Simulation summary

beta-silicon nitride, Si_i center, charge -1, spin 1/2, about Cs symmetry by r2SCAN on HSE06 geometries -> sum of N atomic spin populations 0.29 electrons, sum of Si atomic spin populations 0.70 electrons
TiN(100) (clean surface), reaction Ru(PhEt)(Et-chd) → Ru(PhEt)* + Et-chd* (Ru(PhEt)(Et-chd) = (1-ethyl-1,4-cyclohexadiene)(ethylbenzene)ruthenium) at a full inhibitor layer of butanal (bound by butanal → C4H7O* + ½ H2; 5.6 per nm²), 1.78 nm² cell, gas at 10 Pa by transition-state theory on rev-vdW-DF2//r2SCAN+rVV10 (remark: not checked against measurements; from a constrained structure, not a true saddle; its electronic state is in doubt; the final products' energy is unknown; with estimated vibrations) -> log10 of the site-normalized net reaction rate in s⁻¹ at 150 °C, with competing channels neglected -66.2, log10 of the site-normalized net reaction rate in s⁻¹ at 250 °C, with competing channels neglected -53.8, log10 of the site-normalized net reaction rate in s⁻¹ at 350 °C, with competing channels neglected -45.4
Al(100) + 12.6 H/nm² (adsorbed on the bare surface), 1.27 nm² cell by r2SCAN+rVV10 (remark: from a provisional projection) -> mean ICOHP for H-Al pairs where the added H binds to 2 Al -3.18 eV, ICOBI_avg (H–Al) for added H with 2 H–Al bonds 0.39
hydrogen loss from adsorbed SiH2 (SiH2* → SiH* + H*) on the Ni/Si-terminated NiSi(010) slab with bulk axes b < a < c by rev-vdW-DF2 (remark: this method missed its lab check; the saddle has no imaginary mode on a rigid slab) -> forward activation barrier from the adsorbed reactant 0.15 eV